Relaxed structures from a DFT study of P at the coincidence interface of Mo(110) with two sheets of graphene

They can include metastable forms and reference structures, such as a clean host or a free molecule. Learned potentials proposed many of the starting structures, and made any amorphous part.

A periodic cell (C88Mo95P), relaxed in r2SCAN+rVV10 with the first 60 atoms held:
184
Lattice="1.8149 10.2666 0 -9.9819 5.1333 0 1.5356 -0.8638 19.158" pbc="T T T"
C -5.473 10.73 13.515
C -4.086 11.024 13.556
C -4.894 8.398 13.664
C -3.52 8.694 13.7
C -5.863 9.403 13.68
C -3.122 10.023 13.72
C -6.438 11.729 13.681
C -6.036 13.057 13.738
C -4.665 13.352 13.743
C -3.699 12.345 13.768
C -5.284 7.086 13.942
C -6.088 4.4 14.004
C 2.191 6.304 14.019
C -2.564 7.698 13.98
C -7.204 9.109 14.049
C -6.99 14.052 14.034
C -4.173 2.376 14.132
C -4.732 4.732 14.127
C -8.411 5.111 14.133
C -7.046 5.419 14.098
C -4.325 6.07 14.054
C -2.96 6.374 14.087
C -6.639 6.76 14.107
C -1.772 10.313 14.091
C 1.794 4.966 14.169
C 1.209 7.289 14.19
C -7.604 7.77 14.231
C -1.184 7.99 14.183
C 1.611 8.627 14.218
C -0.783 9.33 14.216
C 0.599 0.989 14.321
C -1.795 1.696 14.327
C 0.995 2.318 14.279
C -3.769 3.719 14.279
C -2.386 4.034 14.284
C 0.403 4.657 14.289
C -1.989 5.363 14.285
C -0.193 6.996 14.263
C 0.618 9.624 14.3
C -1.373 11.651 14.26
C -0.797 0.695 14.408
C -1.396 3.029 14.396
C 0.005 3.324 14.389
C -0.593 5.658 14.356
Mo -6.158 7.075 16.447
Mo 1.085 1.962 16.542
Mo -7.962 4.524 16.469
Mo -5.227 4.489 16.457
Mo -2.489 4.467 16.54
Mo -3.43 7.044 16.461
Mo 2.043 7.047 16.482
Mo -0.707 7.073 16.534
Mo -7.042 9.609 16.457
Mo -4.327 9.641 16.536
Mo -1.64 9.649 16.503
Mo 1.114 9.608 16.546
Mo -5.235 12.199 16.531
Mo -2.529 12.222 16.48
Mo -1.604 1.899 16.568
Mo 0.206 4.518 16.552
Mo -3.161 2.803 1.747
Mo -0.423 2.797 1.737
Mo -9.503 5.362 1.73
Mo -6.792 5.371 1.732
Mo -4.068 5.37 1.737
Mo -1.334 5.363 1.748
Mo -7.689 7.933 1.729
Mo -4.977 7.938 1.729
Mo -2.243 7.928 1.748
Mo 0.474 7.935 1.735
Mo -8.594 10.501 1.739
Mo -5.882 10.504 1.72
Mo -3.157 10.496 1.746
Mo -0.433 10.503 1.748
Mo -6.787 13.07 1.731
Mo -4.069 13.071 1.74
Mo -5.877 6.649 3.947
Mo -6.791 9.218 3.949
Mo -1.347 1.519 3.957
Mo -7.703 4.089 3.953
Mo -4.977 4.089 3.969
Mo -2.241 4.084 3.975
Mo 0.47 4.093 3.962
Mo -8.611 6.656 3.95
Mo -3.156 6.651 3.96
Mo -0.43 6.654 3.975
Mo -4.074 9.218 3.951
Mo -1.337 9.214 3.972
Mo 1.374 9.219 3.958
Mo -7.704 11.793 3.96
Mo -4.989 11.788 3.953
Mo -2.251 11.786 3.964
Mo -7.691 7.933 6.142
Mo -3.166 10.509 6.144
Mo 0.461 0.233 6.177
Mo -3.153 2.819 6.193
Mo -0.427 2.805 6.216
Mo -6.803 5.378 6.173
Mo -4.056 5.374 6.196
Mo -1.348 5.386 6.218
Mo 1.355 5.367 6.194
Mo -4.982 7.917 6.17
Mo -2.253 7.931 6.179
Mo 0.46 7.936 6.226
Mo -5.91 10.497 6.158
Mo -0.437 10.509 6.195
Mo -6.803 13.086 6.194
Mo -4.077 13.078 6.156
P -8.63 6.663 8.137
Mo -7.728 4.137 8.35
Mo -4.999 4.101 8.328
Mo 0.488 4.059 8.288
Mo -5.953 6.664 8.33
Mo -6.815 9.232 8.338
Mo -4.088 9.183 8.296
Mo -1.377 9.259 8.339
Mo -4.992 11.748 8.288
Mo -2.279 11.813 8.31
Mo -1.351 1.505 8.358
Mo -2.239 4.049 8.401
Mo -3.158 6.615 8.361
Mo -0.393 6.71 8.389
Mo 1.385 9.253 8.405
Mo -7.698 11.803 8.37
C -4.038 10.39 10.416
C -5.048 2.752 10.46
C -3.443 8.052 10.506
C -4.442 9.055 10.512
C -2.634 10.684 10.474
C -6.424 11.076 10.49
C -5.033 11.396 10.508
C -4.635 12.725 10.488
C -4.654 4.088 10.593
C -5.651 5.086 10.646
C -3.847 6.715 10.602
C -2.052 8.349 10.63
C -5.839 8.744 10.603
C -1.651 9.677 10.63
C -2.235 12.014 10.568
C -7.395 12.083 10.634
C -2.662 2.059 10.702
C -3.258 4.384 10.721
C -5.253 6.423 10.657
C -6.829 9.732 10.669
C -0.277 9.992 10.72
C -6.988 13.431 10.668
C -5.616 13.738 10.657
C -1.683 1.063 10.842
C -7.037 4.792 10.811
C -2.861 5.724 10.777
C 1.228 6.621 10.829
C -6.24 7.409 10.79
C 0.682 8.978 10.807
C -2.276 3.396 10.886
C -1.09 7.337 10.863
C 0.272 7.642 10.862
C 2.044 9.309 10.878
C -1.496 6.018 11.021
C -8.175 9.434 11.035
C 0.84 5.305 11.11
C -7.982 5.784 11.147
C 0.63 0.35 11.163
C -0.34 1.357 11.185
C -0.928 3.689 11.223
C -0.533 5.021 11.242
C -7.581 7.111 11.155
C 0.049 2.683 11.336
C 1.429 2.98 11.272
Mo -6.168 3.216 18.646
Mo -7.054 5.779 18.64
Mo -4.337 5.792 18.637
Mo -5.228 8.355 18.641
Mo -6.147 10.933 18.648
Mo 0.206 0.65 18.709
Mo -3.453 3.213 18.681
Mo -0.704 3.219 18.721
Mo 2.042 3.227 18.672
Mo -1.615 5.783 18.7
Mo 1.129 5.795 18.679
Mo -2.515 8.338 18.668
Mo 0.198 8.349 18.679
Mo 2.917 8.357 18.674
Mo -3.439 10.904 18.665
Mo -0.727 10.907 18.689

A periodic cell (C88Mo95P), relaxed in r2SCAN+rVV10 with the first 60 atoms held:
184
Lattice="1.8149 10.2666 0 -9.9819 5.1333 0 1.5356 -0.8638 19.158" pbc="T T T"
C -5.473 10.73 13.515
C -4.086 11.024 13.556
C -4.894 8.398 13.664
C -3.52 8.694 13.7
C -5.863 9.403 13.68
C -3.122 10.023 13.72
C -6.438 11.729 13.681
C -6.036 13.057 13.738
C -4.665 13.352 13.743
C -3.699 12.345 13.768
C -5.284 7.086 13.942
C -6.088 4.4 14.004
C 2.191 6.304 14.019
C -2.564 7.698 13.98
C -7.204 9.109 14.049
C -6.99 14.052 14.034
C -4.173 2.376 14.132
C -4.732 4.732 14.127
C -8.411 5.111 14.133
C -7.046 5.419 14.098
C -4.325 6.07 14.054
C -2.96 6.374 14.087
C -6.639 6.76 14.107
C -1.772 10.313 14.091
C 1.794 4.966 14.169
C 1.209 7.289 14.19
C -7.604 7.77 14.231
C -1.184 7.99 14.183
C 1.611 8.627 14.218
C -0.783 9.33 14.216
C 0.599 0.989 14.321
C -1.795 1.696 14.327
C 0.995 2.318 14.279
C -3.769 3.719 14.279
C -2.386 4.034 14.284
C 0.403 4.657 14.289
C -1.989 5.363 14.285
C -0.193 6.996 14.263
C 0.618 9.624 14.3
C -1.373 11.651 14.26
C -0.797 0.695 14.408
C -1.396 3.029 14.396
C 0.005 3.324 14.389
C -0.593 5.658 14.356
Mo -6.158 7.075 16.447
Mo 1.085 1.962 16.542
Mo -7.962 4.524 16.469
Mo -5.227 4.489 16.457
Mo -2.489 4.467 16.54
Mo -3.43 7.044 16.461
Mo 2.043 7.047 16.482
Mo -0.707 7.073 16.534
Mo -7.042 9.609 16.457
Mo -4.327 9.641 16.536
Mo -1.64 9.649 16.503
Mo 1.114 9.608 16.546
Mo -5.235 12.199 16.531
Mo -2.529 12.222 16.48
Mo -1.604 1.899 16.568
Mo 0.206 4.518 16.552
Mo -0.417 2.791 1.73
Mo -9.499 5.361 1.733
Mo -6.787 5.372 1.733
Mo -4.066 5.368 1.741
Mo -1.325 5.364 1.741
Mo -7.681 7.93 1.729
Mo -4.965 7.931 1.737
Mo -2.235 7.921 1.748
Mo 0.488 7.93 1.747
Mo -8.586 10.5 1.738
Mo -5.875 10.495 1.737
Mo -3.155 10.493 1.747
Mo -0.433 10.494 1.742
Mo -6.777 13.063 1.728
Mo -4.067 13.064 1.741
Mo -3.153 2.796 1.751
Mo -1.342 1.502 3.955
Mo -7.698 4.085 3.962
Mo -4.976 4.083 3.958
Mo -2.247 4.073 3.95
Mo 0.484 4.085 3.95
Mo -8.599 6.649 3.954
Mo -3.139 6.635 3.975
Mo -0.422 6.649 3.97
Mo -5.881 6.654 3.969
Mo -6.775 9.217 3.953
Mo -4.052 9.207 3.963
Mo -1.33 9.21 3.971
Mo 1.387 9.211 3.967
Mo -7.685 11.787 3.964
Mo -4.973 11.783 3.966
Mo -2.25 11.778 3.966
Mo 0.487 0.24 6.194
Mo -3.176 2.81 6.176
Mo -0.449 2.788 6.154
Mo -1.333 5.344 6.201
Mo -6.783 5.367 6.184
Mo -4.072 5.36 6.185
Mo 1.386 5.357 6.182
Mo -7.692 7.936 6.189
Mo -4.964 7.921 6.176
Mo -2.217 7.92 6.21
Mo 0.481 7.932 6.22
Mo -5.882 10.494 6.176
Mo -3.135 10.492 6.183
Mo -0.419 10.506 6.192
Mo -6.803 13.078 6.197
Mo -4.066 13.076 6.184
P 0.482 4.016 8.132
Mo -1.379 1.528 8.288
Mo -2.218 4.031 8.303
Mo -7.704 4.157 8.326
Mo -3.15 6.595 8.348
Mo -8.619 6.739 8.294
Mo -4.069 9.186 8.289
Mo -4.963 11.804 8.29
Mo -4.946 4.051 8.382
Mo -0.418 6.468 8.37
Mo -5.902 6.676 8.382
Mo -1.317 9.162 8.368
Mo -6.815 9.267 8.351
Mo -2.236 11.745 8.388
Mo -7.646 11.872 8.371
Mo 1.406 9.314 8.451
C -4.167 7.617 10.48
C -1.406 8.267 10.547
C -0.032 8.591 10.524
C -3.772 8.966 10.529
C -2.379 9.271 10.538
C -4.76 9.955 10.493
C -4.332 11.296 10.531
C -5.316 12.282 10.541
C -4.912 13.63 10.51
C -5.338 3.661 10.648
C -7.711 4.365 10.619
C -3.178 6.616 10.621
C -1.794 6.905 10.558
C -5.557 7.324 10.642
C 0.936 7.527 10.555
C 2.303 7.849 10.569
C -6.151 9.645 10.637
C -2.939 11.599 10.64
C -6.707 11.972 10.554
C -7.285 14.338 10.598
C -4.34 2.661 10.737
C -4.947 4.987 10.654
C -3.556 5.274 10.705
C -7.33 5.711 10.704
C -5.944 5.998 10.679
C -7.138 10.641 10.699
C -1.949 10.607 10.669
C -6.55 8.326 10.777
C -0.831 5.913 10.878
C 0.534 6.215 10.86
C 0.373 9.899 10.863
C 1.738 10.197 10.913
C -2.588 4.283 11.008
C -8.299 6.703 11.003
C -0.599 10.898 11.002
C 0.318 1.255 11.146
C -2.993 2.957 11.086
C 1.509 5.223 11.055
C -7.894 8.031 11.111
C -2.026 1.95 11.231
C -1.225 4.598 11.159
C -0.651 2.258 11.346
C 1.124 3.908 11.269
C -0.255 3.598 11.354
Mo -6.165 3.214 18.648
Mo -7.051 5.776 18.64
Mo -4.335 5.791 18.64
Mo -5.225 8.352 18.644
Mo 0.207 0.649 18.708
Mo -3.45 3.213 18.683
Mo -0.704 3.219 18.721
Mo 2.046 3.223 18.672
Mo -1.611 5.785 18.7
Mo 1.134 5.793 18.674
Mo -2.516 8.336 18.672
Mo 0.202 8.345 18.685
Mo 2.921 8.354 18.67
Mo -6.145 10.928 18.656
Mo -3.437 10.901 18.661
Mo -0.729 10.903 18.686

A periodic cell (C88Mo95P), relaxed in r2SCAN+rVV10 with the first 60 atoms held:
184
Lattice="1.8149 10.2666 0 -9.9819 5.1333 0 1.5356 -0.8638 19.158" pbc="T T T"
C -5.473 10.73 13.515
C -4.086 11.024 13.556
C -4.894 8.398 13.664
C -3.52 8.694 13.7
C -5.863 9.403 13.68
C -3.122 10.023 13.72
C -6.438 11.729 13.681
C -6.036 13.057 13.738
C -4.665 13.352 13.743
C -3.699 12.345 13.768
C -5.284 7.086 13.942
C -6.088 4.4 14.004
C 2.191 6.304 14.019
C -2.564 7.698 13.98
C -7.204 9.109 14.049
C -6.99 14.052 14.034
C -4.173 2.376 14.132
C -4.732 4.732 14.127
C -8.411 5.111 14.133
C -7.046 5.419 14.098
C -4.325 6.07 14.054
C -2.96 6.374 14.087
C -6.639 6.76 14.107
C -1.772 10.313 14.091
C 1.794 4.966 14.169
C 1.209 7.289 14.19
C -7.604 7.77 14.231
C -1.184 7.99 14.183
C 1.611 8.627 14.218
C -0.783 9.33 14.216
C 0.599 0.989 14.321
C -1.795 1.696 14.327
C 0.995 2.318 14.279
C -3.769 3.719 14.279
C -2.386 4.034 14.284
C 0.403 4.657 14.289
C -1.989 5.363 14.285
C -0.193 6.996 14.263
C 0.618 9.624 14.3
C -1.373 11.651 14.26
C -0.797 0.695 14.408
C -1.396 3.029 14.396
C 0.005 3.324 14.389
C -0.593 5.658 14.356
Mo -6.158 7.075 16.447
Mo 1.085 1.962 16.542
Mo -7.962 4.524 16.469
Mo -5.227 4.489 16.457
Mo -2.489 4.467 16.54
Mo -3.43 7.044 16.461
Mo 2.043 7.047 16.482
Mo -0.707 7.073 16.534
Mo -7.042 9.609 16.457
Mo -4.327 9.641 16.536
Mo -1.64 9.649 16.503
Mo 1.114 9.608 16.546
Mo -5.235 12.199 16.531
Mo -2.529 12.222 16.48
Mo -1.604 1.899 16.568
Mo 0.206 4.518 16.552
Mo -3.151 2.791 1.744
Mo -0.413 2.794 1.738
Mo -9.49 5.358 1.73
Mo -6.781 5.367 1.732
Mo -4.057 5.365 1.741
Mo -1.321 5.359 1.736
Mo -7.677 7.93 1.731
Mo -4.964 7.933 1.733
Mo -2.229 7.925 1.74
Mo 0.492 7.933 1.741
Mo -8.579 10.498 1.734
Mo -5.864 10.492 1.733
Mo -3.144 10.488 1.746
Mo -6.772 13.061 1.738
Mo -4.06 13.063 1.743
Mo -0.42 10.496 1.752
Mo -3.147 6.637 3.948
Mo -1.324 1.508 3.971
Mo -7.686 4.083 3.968
Mo -4.965 4.077 3.96
Mo -2.241 4.066 3.953
Mo 0.488 4.079 3.953
Mo -8.594 6.648 3.962
Mo -5.872 6.646 3.954
Mo -0.415 6.65 3.952
Mo -6.778 9.219 3.967
Mo -4.038 9.201 3.969
Mo -1.322 9.214 3.967
Mo 1.399 9.219 3.964
Mo -7.672 11.784 3.952
Mo -4.951 11.774 3.964
Mo -2.23 11.776 3.97
Mo 0.471 0.243 6.209
Mo -3.129 2.804 6.188
Mo -0.407 2.806 6.197
Mo -6.781 5.368 6.183
Mo -4.075 5.369 6.172
Mo -1.348 5.351 6.151
Mo 1.395 5.369 6.19
Mo -7.678 7.929 6.18
Mo -4.969 7.921 6.174
Mo -2.229 7.906 6.195
Mo 0.493 7.925 6.184
Mo -5.859 10.488 6.17
Mo -3.107 10.49 6.2
Mo -0.408 10.497 6.222
Mo -6.779 13.061 6.181
Mo -4.033 13.057 6.182
P -0.406 6.575 8.12
Mo -7.673 4.104 8.307
Mo -2.273 4.096 8.29
Mo 0.472 4.167 8.29
Mo -3.115 6.593 8.311
Mo -8.595 6.719 8.336
Mo -4.046 9.167 8.318
Mo -4.962 11.755 8.287
Mo -4.945 4.04 8.386
Mo -5.845 6.619 8.369
Mo -1.305 9.014 8.365
Mo -6.802 9.244 8.37
Mo 1.452 9.303 8.394
Mo -2.201 11.73 8.361
Mo -7.697 11.83 8.352
Mo -1.302 1.613 8.456
C -5.024 10.172 10.445
C -7.583 5.917 10.532
C -2.646 9.461 10.493
C -2.258 10.822 10.528
C -0.883 11.147 10.523
C -4.625 11.518 10.523
C -3.233 11.822 10.538
C -5.614 12.507 10.515
C 0.03 1.493 10.63
C -7.001 3.581 10.559
C -5.609 3.882 10.648
C -7.983 4.569 10.577
C -6.193 6.215 10.631
C -8.565 6.919 10.645
C -5.802 7.542 10.596
C -4.406 7.823 10.571
C -4.031 9.17 10.552
C 2.423 9.393 10.595
C -6.413 9.878 10.617
C 0.088 10.086 10.561
C 1.453 10.404 10.602
C -4.617 2.89 10.674
C -5.196 5.212 10.7
C 1.998 8.064 10.75
C -8.181 8.264 10.73
C -6.797 8.553 10.66
C -7.004 12.199 10.669
C -1.679 8.466 10.794
C -0.317 8.77 10.835
C -7.404 10.878 10.784
C -2.296 2.183 10.885
C -0.93 2.482 10.94
C -3.43 6.829 10.866
C -3.269 3.18 11.009
C 0.833 4.121 11.024
C -3.836 5.508 10.985
C -2.073 7.144 11.045
C 1.235 5.452 11.12
C 0.654 7.779 11.063
C -0.533 3.806 11.161
C -2.876 4.504 11.182
C -1.505 4.814 11.308
C -1.11 6.152 11.297
C 0.269 6.462 11.258
Mo -6.163 3.214 18.645
Mo -7.049 5.777 18.642
Mo -4.333 5.791 18.64
Mo -5.223 8.353 18.642
Mo 0.213 0.646 18.704
Mo -3.449 3.21 18.679
Mo -0.7 3.218 18.72
Mo 2.05 3.221 18.671
Mo -1.612 5.785 18.7
Mo 1.136 5.791 18.674
Mo -2.51 8.338 18.67
Mo 0.207 8.345 18.682
Mo 2.924 8.353 18.676
Mo -6.14 10.929 18.654
Mo -3.434 10.901 18.665
Mo -0.722 10.903 18.691

A periodic cell (C88Mo96), relaxed in r2SCAN+rVV10 with the first 60 atoms held:
184
Lattice="1.8149 10.2666 0 -9.9819 5.1333 0 1.5356 -0.8638 19.158" pbc="T T T"
C -5.473 10.73 13.515
C -4.086 11.024 13.556
C -4.894 8.398 13.664
C -3.52 8.694 13.7
C -5.863 9.403 13.68
C -3.122 10.023 13.72
C -6.438 11.729 13.681
C -6.036 13.057 13.738
C -4.665 13.352 13.743
C -3.699 12.345 13.768
C -5.284 7.086 13.942
C -6.088 4.4 14.004
C 2.191 6.304 14.019
C -2.564 7.698 13.98
C -7.204 9.109 14.049
C -6.99 14.052 14.034
C -4.173 2.376 14.132
C -4.732 4.732 14.127
C -8.411 5.111 14.133
C -7.046 5.419 14.098
C -4.325 6.07 14.054
C -2.96 6.374 14.087
C -6.639 6.76 14.107
C -1.772 10.313 14.091
C 1.794 4.966 14.169
C 1.209 7.289 14.19
C -7.604 7.77 14.231
C -1.184 7.99 14.183
C 1.611 8.627 14.218
C -0.783 9.33 14.216
C 0.599 0.989 14.321
C -1.795 1.696 14.327
C 0.995 2.318 14.279
C -3.769 3.719 14.279
C -2.386 4.034 14.284
C 0.403 4.657 14.289
C -1.989 5.363 14.285
C -0.193 6.996 14.263
C 0.618 9.624 14.3
C -1.373 11.651 14.26
C -0.797 0.695 14.408
C -1.396 3.029 14.396
C 0.005 3.324 14.389
C -0.593 5.658 14.356
Mo -6.158 7.075 16.447
Mo 1.085 1.962 16.542
Mo -7.962 4.524 16.469
Mo -5.227 4.489 16.457
Mo -2.489 4.467 16.54
Mo -3.43 7.044 16.461
Mo 2.043 7.047 16.482
Mo -0.707 7.073 16.534
Mo -7.042 9.609 16.457
Mo -4.327 9.641 16.536
Mo -1.64 9.649 16.503
Mo 1.114 9.608 16.546
Mo -5.235 12.199 16.531
Mo -2.529 12.222 16.48
Mo -1.604 1.899 16.568
Mo 0.206 4.518 16.552
Mo -0.412 2.795 1.74
Mo -9.494 5.361 1.74
Mo -6.784 5.373 1.736
Mo -4.058 5.369 1.741
Mo -1.32 5.364 1.741
Mo -7.68 7.932 1.734
Mo -4.96 7.935 1.734
Mo -2.229 7.928 1.746
Mo 0.49 7.938 1.747
Mo -8.582 10.503 1.74
Mo -5.865 10.498 1.732
Mo -3.144 10.497 1.75
Mo -6.773 13.067 1.736
Mo -4.06 13.069 1.746
Mo -3.148 2.798 1.755
Mo -0.423 10.502 1.753
Mo -1.324 1.516 3.98
Mo -7.689 4.09 3.97
Mo -4.96 4.084 3.964
Mo -2.232 4.08 3.97
Mo 0.485 4.09 3.969
Mo -5.868 6.649 3.956
Mo -3.136 6.644 3.964
Mo -8.594 6.658 3.97
Mo -0.416 6.656 3.975
Mo -6.77 9.219 3.956
Mo -4.043 9.214 3.961
Mo -1.324 9.219 3.98
Mo 1.394 9.223 3.974
Mo -7.678 11.787 3.962
Mo -4.954 11.786 3.965
Mo -2.232 11.782 3.976
Mo 0.459 0.248 6.221
Mo -3.129 2.816 6.199
Mo -0.409 2.814 6.22
Mo -6.78 5.373 6.176
Mo -4.066 5.375 6.183
Mo -1.327 5.368 6.208
Mo 1.409 5.363 6.184
Mo -7.676 7.939 6.174
Mo -4.957 7.93 6.167
Mo -2.236 7.924 6.208
Mo 0.482 7.923 6.201
Mo -5.861 10.502 6.169
Mo -3.108 10.502 6.194
Mo -0.412 10.504 6.23
Mo -6.79 13.073 6.188
Mo -4.035 13.076 6.181
Mo -7.677 4.125 8.305
Mo -2.26 4.106 8.309
Mo -0.398 6.617 8.312
Mo -4.051 9.172 8.309
Mo -4.95 11.768 8.285
Mo -4.953 4.043 8.387
Mo 0.513 4.14 8.355
Mo -5.861 6.643 8.36
Mo -3.164 6.601 8.367
Mo -8.574 6.715 8.352
Mo -1.347 9.111 8.425
Mo -6.778 9.254 8.359
Mo 1.406 9.261 8.423
Mo -2.234 11.749 8.388
Mo -7.678 11.84 8.388
Mo -1.304 1.635 8.468
C -7.557 5.795 10.529
C -4.386 7.702 10.549
C -4.009 9.053 10.546
C -2.62 9.348 10.543
C -4.995 10.053 10.47
C -4.594 11.399 10.532
C -5.578 12.385 10.534
C -5.154 13.725 10.545
C 0.057 1.37 10.628
C -7.952 4.448 10.573
C -6.168 6.093 10.631
C -8.539 6.797 10.636
C -5.779 7.417 10.607
C -6.77 8.429 10.629
C 2.453 9.278 10.593
C -6.382 9.754 10.612
C 0.115 9.971 10.633
C 1.482 10.282 10.629
C -2.228 10.702 10.578
C -0.857 11.018 10.628
C -3.202 11.702 10.564
C -6.969 12.08 10.64
C -4.589 2.768 10.688
C -5.581 3.763 10.659
C -5.176 5.087 10.73
C 2.025 7.943 10.693
C -8.159 8.142 10.676
C -7.376 10.754 10.725
C -3.411 6.709 10.823
C -1.658 8.355 10.82
C -2.271 2.058 10.919
C -0.903 2.36 10.93
C -0.292 8.656 10.878
C -3.245 3.059 11.028
C 0.854 4 10.96
C 1.256 5.328 11.031
C -3.814 5.384 10.954
C -2.048 7.018 10.973
C 0.678 7.656 11.02
C -0.508 3.687 11.119
C -2.851 4.38 11.156
C -1.087 6.026 11.23
C 0.289 6.336 11.176
C -1.478 4.69 11.263
Mo -6.164 3.216 18.65
Mo -7.05 5.778 18.641
Mo -4.333 5.792 18.641
Mo -5.222 8.356 18.643
Mo 0.212 0.649 18.712
Mo -3.447 3.213 18.683
Mo -0.699 3.219 18.722
Mo 2.049 3.223 18.672
Mo -1.61 5.786 18.701
Mo 1.136 5.792 18.676
Mo -2.511 8.34 18.671
Mo 0.206 8.347 18.685
Mo 2.923 8.356 18.676
Mo -6.142 10.931 18.656
Mo -3.433 10.905 18.666
Mo -0.722 10.905 18.69

A periodic cell (C88Mo95P), relaxed in r2SCAN+rVV10 with the first 60 atoms held:
184
Lattice="1.8149 10.2666 0 -9.9819 5.1333 0 1.5356 -0.8638 19.158" pbc="T T T"
C -5.473 10.73 13.515
C -4.086 11.024 13.556
C -4.894 8.398 13.664
C -3.52 8.694 13.7
C -5.863 9.403 13.68
C -3.122 10.023 13.72
C -6.438 11.729 13.681
C -6.036 13.057 13.738
C -4.665 13.352 13.743
C -3.699 12.345 13.768
C -5.284 7.086 13.942
C -6.088 4.4 14.004
C 2.191 6.304 14.019
C -2.564 7.698 13.98
C -7.204 9.109 14.049
C -6.99 14.052 14.034
C -4.173 2.376 14.132
C -4.732 4.732 14.127
C -8.411 5.111 14.133
C -7.046 5.419 14.098
C -4.325 6.07 14.054
C -2.96 6.374 14.087
C -6.639 6.76 14.107
C -1.772 10.313 14.091
C 1.794 4.966 14.169
C 1.209 7.289 14.19
C -7.604 7.77 14.231
C -1.184 7.99 14.183
C 1.611 8.627 14.218
C -0.783 9.33 14.216
C 0.599 0.989 14.321
C -1.795 1.696 14.327
C 0.995 2.318 14.279
C -3.769 3.719 14.279
C -2.386 4.034 14.284
C 0.403 4.657 14.289
C -1.989 5.363 14.285
C -0.193 6.996 14.263
C 0.618 9.624 14.3
C -1.373 11.651 14.26
C -0.797 0.695 14.408
C -1.396 3.029 14.396
C 0.005 3.324 14.389
C -0.593 5.658 14.356
Mo -6.158 7.075 16.447
Mo 1.085 1.962 16.542
Mo -7.962 4.524 16.469
Mo -5.227 4.489 16.457
Mo -2.489 4.467 16.54
Mo -3.43 7.044 16.461
Mo 2.043 7.047 16.482
Mo -0.707 7.073 16.534
Mo -7.042 9.609 16.457
Mo -4.327 9.641 16.536
Mo -1.64 9.649 16.503
Mo 1.114 9.608 16.546
Mo -5.235 12.199 16.531
Mo -2.529 12.222 16.48
Mo -1.604 1.899 16.568
Mo 0.206 4.518 16.552
Mo -3.147 2.797 1.749
Mo -0.415 2.795 1.745
Mo -9.5 5.36 1.736
Mo -6.783 5.369 1.731
Mo -4.057 5.372 1.735
Mo -7.685 7.925 1.724
Mo -4.967 7.935 1.732
Mo -2.232 7.928 1.746
Mo 0.485 7.932 1.744
Mo -8.589 10.499 1.738
Mo -5.877 10.496 1.72
Mo -3.147 10.492 1.738
Mo -0.424 10.497 1.748
Mo -6.78 13.065 1.727
Mo -4.059 13.066 1.728
Mo -1.324 5.363 1.75
Mo -7.685 4.089 3.944
Mo -4.95 4.094 3.943
Mo -6.794 9.207 3.94
Mo -4.053 9.209 3.944
Mo -7.698 11.781 3.949
Mo -4.963 11.784 3.924
Mo -2.225 11.788 3.949
Mo -1.328 1.515 3.977
Mo -2.232 4.086 3.974
Mo 0.48 4.079 3.973
Mo -8.593 6.647 3.969
Mo -3.144 6.646 3.969
Mo -0.427 6.649 3.979
Mo -5.875 6.652 3.952
Mo -1.328 9.211 3.976
Mo 1.391 9.217 3.975
Mo -5.891 10.486 6.102
Mo -3.121 10.504 6.135
Mo -6.787 13.073 6.142
Mo -4.024 13.093 6.116
Mo 0.503 0.232 6.213
Mo -3.132 2.82 6.2
Mo -0.424 2.784 6.228
Mo -6.767 5.362 6.186
Mo -4.057 5.378 6.184
Mo -1.348 5.368 6.231
Mo 1.355 5.355 6.196
Mo -7.709 7.912 6.189
Mo -4.97 7.93 6.162
Mo -2.242 7.921 6.219
Mo 0.473 7.938 6.225
Mo -0.403 10.509 6.213
P -4.948 11.789 7.928
Mo -1.354 1.503 8.333
Mo -7.632 3.985 8.32
Mo -2.239 4.07 8.338
Mo -5.877 6.635 8.322
Mo -6.82 9.18 8.319
Mo -4.147 9.335 8.268
Mo -7.555 11.738 8.294
Mo -2.344 11.79 8.34
Mo -4.922 4.078 8.368
Mo 0.48 4.115 8.428
Mo -8.578 6.637 8.382
Mo -3.172 6.687 8.389
Mo -0.37 6.658 8.415
Mo 1.415 9.171 8.38
Mo -1.373 9.288 8.368
C -5.977 8.297 10.513
C -4.583 8.607 10.512
C -4.189 9.939 10.542
C -2.795 10.247 10.505
C -6.552 10.634 10.523
C 1.053 6.174 10.583
C -6.379 6.957 10.621
C -3.598 7.589 10.637
C -2.227 7.888 10.649
C -1.821 9.227 10.625
C -6.967 9.293 10.583
C -5.173 10.945 10.648
C -7.543 11.634 10.559
C -7.142 12.974 10.555
C -5.753 13.263 10.644
C -7.181 4.328 10.664
C -5.784 4.629 10.681
C -5.387 5.969 10.676
C 0.092 7.191 10.664
C 0.502 8.537 10.659
C 1.863 8.854 10.725
C -0.461 9.563 10.725
C -2.392 11.581 10.702
C -4.774 12.256 10.716
C -3.392 12.57 10.687
C -4.797 3.64 10.797
C 1.628 3.85 10.755
C 0.647 4.843 10.833
C -8.168 5.332 10.83
C -3.993 6.265 10.774
C -7.773 6.661 10.8
C -1.267 6.863 10.792
C 0.448 -0.096 10.975
C -2.855 1.615 11.035
C 1.234 2.522 10.972
C -0.07 10.878 11.033
C -3.435 3.94 11.099
C -3.035 5.27 11.088
C -1.663 5.566 11.143
C -0.517 0.9 11.193
C -0.696 4.562 11.204
C -0.116 2.23 11.297
C -2.473 2.934 11.286
C -1.091 3.233 11.385
Mo -6.166 3.217 18.646
Mo -7.051 5.779 18.642
Mo -4.333 5.791 18.632
Mo -5.226 8.355 18.642
Mo 0.212 0.648 18.708
Mo -3.447 3.211 18.68
Mo -0.699 3.217 18.718
Mo 2.045 3.225 18.671
Mo -1.61 5.784 18.701
Mo 1.132 5.792 18.677
Mo -2.513 8.337 18.668
Mo 0.205 8.345 18.683
Mo 2.921 8.355 18.672
Mo -6.147 10.931 18.651
Mo -3.436 10.903 18.661
Mo -0.722 10.902 18.687
